{"compound": "PuInCaBr6", "space_group": "P-31c", "method": "r2SCAN+rVV10", "electron density of states mass [m_e]": 13, "effective density of conduction states at 300 K [per cm³]": 1.1e+21, "distance to the next conduction band of its spin [eV]": 0.00, "distance to the conduction bottom of the other spin [eV]": 1.66, "hole density of states mass [m_e]": 15, "effective density of valence states at 300 K [per cm³]": 1.5e+21}
{"compound": "SnCaRa", "space_group": "Pnma", "method": "DFT-r2SCAN", "electron density of states mass [m_e]": 0.38, "effective density of conduction states at 300 K [per cm³]": 5.9e+18, "distance to the next conduction band [eV]": 0.45, "hole mass [m_e]": 1.1, "hole density of states mass [m_e]": 2.8, "effective density of valence states at 300 K [per cm³]": 1.2e+20}
{"compound": "VKHSe2O7", "space_group": "P2_1/m", "method": "r2SCAN+U", "electron density of states mass [m_e]": 8.0, "effective density of conduction states at 300 K [per cm³]": 5.6e+20, "distance to the next conduction band of its spin [eV]": 0.02, "hole mass [m_e]": 31, "hole density of states mass [m_e]": 14, "effective density of valence states at 300 K [per cm³]": 1.4e+21}
{"compound": "PuKF6", "space_group": "P-31c", "method": "DFT-r2SCAN", "electron density of states mass [m_e]": 36, "effective density of conduction states at 300 K [per cm³]": 5.3e+21, "distance to the next conduction band of its spin [eV]": 0.00, "distance to the conduction bottom of the other spin [eV]": 0.33, "hole density of states mass [m_e]": 43, "effective density of valence states at 300 K [per cm³]": 7e+21}
{"compound": "Bi2CuVO7", "space_group": "P-1", "method": "DFT-r2SCAN", "electron density of states mass [m_e]": 4.5, "effective density of conduction states at 300 K [per cm³]": 2.4e+20, "distance to the next conduction band [eV]": 1.29, "hole mass [m_e]": 2.4, "hole density of states mass [m_e]": 3.9, "effective density of valence states at 300 K [per cm³]": 1.9e+20}
{"compound": "PtNiNa2O4", "space_group": "P2/m", "method": "r2SCAN+U", "electron density of states mass [m_e]": 3.1, "effective density of conduction states at 300 K [per cm³]": 1.4e+20, "distance to the next conduction band of its spin [eV]": 0.17, "hole mass [m_e]": 2.4, "hole density of states mass [m_e]": 5.7, "effective density of valence states at 300 K [per cm³]": 3.4e+20}
{"compound": "Sm2PmTl3S6", "space_group": "C2/m", "method": "r2SCAN+rVV10", "electron density of states mass [m_e]": 3.2, "effective density of conduction states at 300 K [per cm³]": 1.4e+20, "distance to the next conduction band [eV]": 0.19, "hole mass [m_e]": 0.36, "hole density of states mass [m_e]": 0.38, "effective density of valence states at 300 K [per cm³]": 5.8e+18}
{"compound": "UCdNa2S4", "space_group": "P2/m", "method": "DFT-r2SCAN", "electron density of states mass [m_e]": 4.1, "effective density of conduction states at 300 K [per cm³]": 2e+20, "distance to the next conduction band of its spin [eV]": 0.12, "distance to the conduction bottom of the other spin [eV]": 0.81, "hole mass [m_e]": 2.4, "hole density of states mass [m_e]": 5.1}
{"compound": "La2Ba2Se5", "space_group": "Cmce", "method": "r2SCAN+rVV10", "electron density of states mass [m_e]": 1.2, "effective density of conduction states at 300 K [per cm³]": 3.4e+19, "distance to the next conduction band [eV]": 0.57, "hole mass [m_e]": 0.96, "hole density of states mass [m_e]": 1.9, "effective density of valence states at 300 K [per cm³]": 6.4e+19}
{"compound": "FeMgO3", "space_group": "R-3", "method": "r2SCAN+U", "electron density of states mass [m_e]": 14, "effective density of conduction states at 300 K [per cm³]": 1.3e+21, "distance to the next conduction band of its spin [eV]": 0.00, "hole mass [m_e]": 12, "hole density of states mass [m_e]": 14, "effective density of valence states at 300 K [per cm³]": 1.4e+21}
{"compound": "CaMgGe2O6", "space_group": "C2/c", "method": "DFT-r2SCAN", "electron density of states mass [m_e]": 0.41, "effective density of conduction states at 300 K [per cm³]": 6.6e+18, "distance to the next conduction band [eV]": 1.88, "hole mass [m_e]": 2.6, "hole density of states mass [m_e]": 3.6, "effective density of valence states at 300 K [per cm³]": 1.7e+20}
{"compound": "PbCd2Cl6", "space_group": "P-31m", "method": "r2SCAN+rVV10", "electron density of states mass [m_e]": 2.9, "effective density of conduction states at 300 K [per cm³]": 1.2e+20, "distance to the next conduction band [eV]": 0.00, "hole mass [m_e]": 1.2, "hole density of states mass [m_e]": 2.0, "effective density of valence states at 300 K [per cm³]": 7.2e+19}